Mo2SSe2Te [P21/m], sheet, 2 layers
functional: GGA-PBE
average electron effective mass: 0.62 m0

Ba4Se3S [Pm-3m]
functional: GGA-PBE
average electron effective mass: 0.43 m0

GeO₈Si₂Sn [P1, no. 1]
functional: mBJ
average electron effective mass: 1.01 m0

Al₂As₃K₄Na₂P [Cm, no. 8]
functional: GGA-PBEsol
average electron effective mass: 0.16 m0

Ge₆Hf₄Ni₃Pt₃Zr₂ [Pmm2, no. 25]
functional: r²SCAN
average electron effective mass: 0.63 m0

AlGa₄P₅ [Imm2, no. 44]
functional: GGA-PBE
remark: doubtful
average electron effective mass: 0.34 m0

BN [P-6m2, no. 187], free-standing 2D crystal, 4 layers thick
functional: GLLB-SC
average electron effective mass: 0.55 m0

OTl₂ [R-3m, no. 166], free-standing 2D crystal, 4 layers thick
functional: rVV10
average electron effective mass: 0.39 m0